| Compound | Symmetry | Case | Theory | Remark | Result |
|---|---|---|---|---|---|
| AlAg₂BO₄(100) surface | I-4, no. 82 | 9.6 Å thick film | DFT-r2SCAN | - | EA 4.15 eV |
| rubidium uranium gold selenide RbUAuSe₃ | Cmcm, no. 63 | - | DFT-HSE06 | doubtful | theoretical energy gap 1.81 eV |
| SrMgAl3 | I-4m2 | neutral Mg interstitial, 45-atom cell, from the pure elements | r²SCAN-L | doubtful: it includes the strain energy of another functional's geometry | E_f 1.93 eV |
| manganese zinc carbide Mn₂ZnC | R3m, no. 160 | (11-20) facet, 5.6 Å thick film | DFT-PBEsol | - | work function Φ 4.20 eV |
| Sc₂S₂Se | Immm, no. 71 | - | rev-vdW-DF2 | - | theoretical minimum direct band gap 1.531 eV |
| KGeO₆I(11-20) surface | P312, no. 149 | 5.0 Å thick film | DFT-r2SCAN | - | EA 4.49 eV |
| intermetallic Mg₂NiCu(110) surface | Fm-3m, no. 225 | 4.3 Å thick film | DFT-HSE06 | doubtful: it includes the strain energy of another functional's geometry | surface energy per unit area 0.98 J m⁻² |
| potassium titanium tin oxide K₂TiSnO₆ | P4mm, no. 99 | Pb_Sn defect, 1 out of 4 | DFT (LDA) | doubtful: it includes the strain energy of another functional's geometry | energy of substitution 2.53 eV |
| barium platinum gallium antimonide Ba₂Pt₄Ga₃Sb | C222, no. 21 | Ag_Pt defect (site 1 of 3), 1 out of 12 | PET-OMAD-S (machine-learned potential) | - | energy of substitution 0.92 eV |
| intermetallic YAu₃Ga₂(110) surface | C2/m, no. 12 | 8.5 Å thick film | DFT (LDA) | - | work function Φ 4.23 eV |
| lanthanum yttrium lutetium nitride LaYLu₄N₆ | C2, no. 5 | - | WC | - | theoretical energy gap 0.00 eV |
| PbRaTeO₆(11-20) surface | P312, no. 149 | 5.5 Å thick film | HSE12s | - | theoretical energy gap 3.65 eV |
| Rb₂Po₃ | Cc, no. 9 | neutral Vac_Rb defect (site 2 of 2), supercell of 30 atoms, under rubidium-rich conditions | DFT-r2SCAN | - | E_f 2.77 eV |
| sodium ruthenium bismuth oxide NaRuBi₂O₆ | P2₁/c, no. 14 | (001) facet, 12.0 Å thick film | DFT-r2SCAN | not the ground state | ionization energy 4.52 eV |
| Mn₄Be₃Si₃O₁₂Se | P-43n, no. 218 | - | PET-OMat-S (machine-learned potential) | not the ground state | average volume per atom 13.1 Å3/atom |
| iron nickel boride FeNi₅B₆ | Amm2, no. 38 | neutral Fe_Ni defect (site 2 of 3), 36 atoms per supercell, pure elements as reference | r²SCAN+rVV10 | doubtful: it includes the strain energy of another functional's geometry | E_f -0.06 eV |